[r2SCAN] amorphous In-Ga oxide (In:Ga = 1:2), O atom (bonded to 1 In and 2 Ga; 3.30 Å from the defect) at interstitial H (charge -1; as a hydroxyl; nearest metals Ga at 2.3 Å, Ga at 2.6 Å, Ga at 2.7 Å, In at 2.8 Å and Ga at 3.1 Å) (remark: such values missed their lab check; a learned potential made the glass; metals trap two of the electrons, and in HSE06 such forms are almost never as stable as charge +1; includes a lasting rearrangement of the glass): quadrupole coupling C_Q of ¹⁷O = 2.32 MHz, field-gradient asymmetry η = 0.77
[PBE0-D3(BJ)//ωB97X-D3(BJ)] gas-phase dissociative ionization e⁻ + PH2(OEt) → PH(OEt)⁺ + H + 2 e⁻ (remark: not checked against measurements): thermochemical threshold energy at 0 K = 10.97 eV
[PBEsol] Cu (Fm3̄m), randomly placed Si atoms on Cu sites, 2.9 for every 100 atomic sites of the perfect crystal: root-mean-square displacement of the atoms from their lattice sites = 0.02 Å, largest principal strain against the perfect crystal at equal volume (in any cell, uncertain by up to 2 points) = 0.4 %
[r²SCAN-D4//ωB97X-D3(BJ)] gas-phase ion-pair formation e⁻ + c-C4HF7 → C4HF6⁺ (SMILES F[C]1C(F)C(F)(F)C1(F)F) + F⁻ + e⁻, parent molecule: heptafluorocyclobutane (remark: not checked against measurements): thermochemical threshold energy at 0 K = 10.96 eV